{"compound": "TiPt3Si4", "space_group": "No. 6", "method": "DFT (PBE)", "shortest center-to-vertex distance in the Pt coordination polyhedron [Å]": 2.419, "longest Pt–X distance (X = first-shell neighbor) [Å]": 3.083}
{"compound": "ZrTi6N7", "space_group": "R-3m", "method": "PET-OMAD-S (machine-learned potential)", "ΔE_f [eV per atom]": -1.94}
{"compound": "L11 PtCu", "space_group": "No. 166", "system": "uniaxial strain ∥ [0001]: +1%", "method": "PET-OMat-S (machine-learned potential)", "strain energy [meV per atom]": 0.927, "σ (uniaxial, tension positive) [GPa]": 2.229}
{"compound": "sodium lutetium sulfide", "space_group": "No. 166", "system": "uniaxial strain ∥ [1-100]: +4.5%", "method": "DFT (r2SCAN)", "strain energy [meV per atom]": 13.98, "σ (uniaxial, tension positive) [GPa]": 4.662}
{"compound": "ordered Sn0.5Ge0.5F4", "system": "2D sheet", "method": "HSEsol", "calculated bandgap [eV]": 6.23}
{"compound": "Tm5V21B4", "space_group": "No. 191", "method": "DFT (PBE)", "volume per atom [Å³/atom]": 15.2}
{"compound": "V2NbMoO8", "space_group": "No. 65", "system": "uniaxial strain ∥ [001]: +1.6%", "method": "DFT (PBEsol)", "unit-cell edge length a [Å]": 6.556, "length of lattice vector b [Å]": 6.678, "lattice parameter c [Å]": 5.796, "density [g cm⁻³]": 5.480, "average nearest-neighbor distance ⟨d_NN⟩ [Å]": 1.947, "shortest center-to-vertex distance in the V coordination polyhedron [Å]": 1.935}
{"compound": "Al4TeSe2S", "system": "2D sheet, uniaxially strained in-plane by +2%, normal to a shortest lattice vector", "method": "PBEsol+D3", "remark": "doubtful", "E_vac − E_CBM [eV]": 3.91}
{"compound": "Tl3CeF6", "space_group": "Fm-3m", "system": "at 2 GPa", "method": "DFT (PBEsol)", "volume per atom [Å³/atom]": 21.3}
{"compound": "CuTaO3", "space_group": "R-3c", "method": "DFT (r2SCAN)", "electron effective mass [mₑ]": 0.57}
{"compound": "Pb6PAs3", "space_group": "R-3m", "system": "+1.5% biaxial strain in the (0001) plane, other dimensions held", "method": "LAK", "remark": "doubtful: the k-mesh, or the interpolation on it, may be too coarse", "electronic density of states at the Fermi level N(E_F) [states/eV per atom]": 0.096}
{"compound": "TiGeSi", "space_group": "No. 15", "method": "DFT (PBE)", "unit-cell edge length a [Å]": 4.934, "length of lattice vector b [Å]": 8.468, "lattice parameter c [Å]": 4.996, "density [g cm⁻³]": 5.429, "average nearest-neighbor distance ⟨d_NN⟩ [Å]": 2.589, "interaxial angle β in the conventional cell [°]": 119.4}
{"compound": "Zr2CuSe4", "space_group": "No. 227", "system": "-0.5% biaxial strain parallel to (110)", "method": "DFT (PBEsol)", "volume per atom [Å³/atom]": 22.3}
{"compound": "PdAu", "space_group": "No. 166", "system": "+2.4% biaxial strain in (0001), no Poisson relaxation", "method": "PET-MAD-S 1.6 (machine-learned potential)", "strain energy [meV per atom]": 16.44, "direction-averaged in-plane stress σ_ip (positive for tension) [GPa]": 6.339}
{"compound": "Ba2YZn4O8", "space_group": "Cmmm", "method": "MACE-MPA-0 (machine-learned potential)", "remark": "without LO-TO splitting", "highest Γ-point phonon frequency [cm^-1]": 530}
{"compound": "AlB3P4", "space_group": "No. 38", "method": "optB86b-vdW", "electron effective mass [mₑ]": 0.31}